First-principles data

| Crystal | Symmetry | Case | Theory | Remark | Result |
|---|---|---|---|---|---|
| WMoSe4 | P-3m1 | neutral W vacancy, 36-atom cell, from the pure elements | PBE+D3(BJ) | - | defect formation energy 4.9 eV |
| rhombohedral BiFeO3 | R3c | - | DFT-PBE | not the ground state; doubtful | density of states within about 0.4 eV of the Fermi level 0.566 states/eV per atom |